Calculated properties

crystal & symmetry & system & functional & remark & result \\
\hline
rhombohedral BiI₃ & - & - & DD-r2SCANH with spin-orbit coupling & - & excess of the least direct gap over the band gap by DD-r2SCANH 0.09 eV \\
DyCoGa₅ intermetallic & P4/mmm & - & r2SCAN meta-GGA & - & volume 16.8 Å³/atom \\
Y₃Rh₂ intermetallic & R-3 & - & r2SCAN+rVV10 & - & formation energy -0.74 eV/atom \\
barium copper carbide (BaCuC) & C2/m & (11-2) face & r2SCAN meta-GGA & - & surface energy 0.43 J/m2 \\
potassium strontium iron phosphide (KSrFe₄P₄) & Cmmm & - & r2SCAN meta-GGA & - & density 4.29 g/cm³; energy above competing phases 11 meV/atom; cohesive energy 4.11 eV/atom; states at Fermi level 0.67 per eV per atom \\
Cu₂O:Ca ([Ca] = 10^18 cm⁻³, growth temperature 840 °C, anion share 1) & - & - & VASP (PBEsol) & - & log10 of the holes per cm³ 20.58 \\
TiN on 2.1 nm HfO2 and 0.5 nm SiO2, cap plane with 1 Ta, oxygen plane with 3 N, contact plane with 4 Hf & - & - & DFT (PBE) & - & work of separation 6.82 J/m² \\
Li2PtSn & F-43m & (110) surface & DFT (PBE) & - & work function 3.96 eV \\
KSiBO₄ & P6₃ & - & HSE06 hybrid DFT & - & theoretical least direct gap 7.40 eV \\
theta-CuAl₂ & I4/mcm & hydrogen interstitial defect (Hᵢ) & r2SCAN meta-GGA & - & binding energy of one added H atom -0.37 eV; volume that one added H atom takes up 5.8 Å³; change of the cell's net moment with one H atom added 0.00 μB \\
Be₃Sb₂O₆ & I-43m & - & r2SCAN meta-GGA & - & volume 11.8 Å³/atom \\
Ca₃Sb₄O₁₂F₂ & R-3m & - & r2SCAN meta-GGA & - & magnetic moment 0.00 μB/atom \\
NV⁻ in 3C-SiC with cap Sn+Ge+Ge at (+0.8, −0.4, +0.2)% strain & - & - & our DFT code (PBE, 216 sites) & - & zero-field splitting D 872.7 MHz; rhombic splitting E 87.7 MHz \\
AuBO3 & R-3 & - & r2SCAN+rVV10 & - & formation energy -1.23 eV/atom \\
LaTeI & P2₁/c & - & r2SCAN meta-GGA & - & density 5.38 g/cm³; energy above competing phases 20 meV/atom; cohesive energy 4.30 eV/atom \\
Li₅TeI₃ & P-3m1 & - & r2SCAN+rVV10 & - & formation energy -1.26 eV/atom \\
niobium boride (Nb₃B₂) & P4/mbm & (201) face & DFT (PBE) & - & surface energy 2.80 J/m2 \\
neodymium nickel ruthenium arsenide (NdNiRuAs₂) & P4/nmm & (112) face & BEEF-vdW, on RPBE's structures & - & adsorption energy of O by BEEF-vdW -0.75 eV \\
CsTmS2 & P63/mmc & interstitial H & r2SCAN+rVV10, against HSE06's band edges & 4f levels left out & defect's deepest level, from the nearer band edge 0.97 eV; defect's donor level, below the conduction-band bottom 0.97 eV; interstitial hydrogen's acceptor level above the valence-band top 2.02 eV \\
cesium thallium tin chloride (CsTlSnCl₆) & F-43m & - & r2SCAN+rVV10, averaged at 300 K & - & mean hole mass 2.08 mₑ \\
WS2: monolayer WS2 with 3 S removed, structure b2903f & - & - & our DFT code (PBEsol) & - & energy from the start -0.27 eV \\
Si: silicon with 1 Ge and 1 P added, and 3 Si removed, in charge state −2, structure 490dc4 & - & - & our DFT code (PBEsol) & - & energy from the start -0.52 eV \\
sodium silver bromide (NaAgBr₂) & R-3m & - & r2SCAN+rVV10 & - & density 4.90 g/cm³; energy above competing phases 15 meV/atom; cohesive energy 2.92 eV/atom \\
lithium strontium copper selenide (LiSr₂Cu₃Se₄) & Pmn2₁ & - & r2SCAN+rVV10 & - & formation energy -1.21 eV/atom \\